Computed values

Task: estimate the PBEsol result for monoclinic AlCa2NbO6 (space group No. 12).
Answer: cell volume per atom 11.0 Å3/atom

Q: What does LDA give for an atomically thin sheet of MoReS4 (+3% equibiaxial in-plane strain)?
A: The workfunction is 4.61 eV.